DFT results

orthorhombic Rh2CuNiAl2 (#42)
functional: SevenNet-l3i5 (machine-learned potential)
remark: doubtful
excess enthalpy over a mechanical mixture of Fmmm RhCuAl and Fmmm RhNiAl: 10.86 meV/atom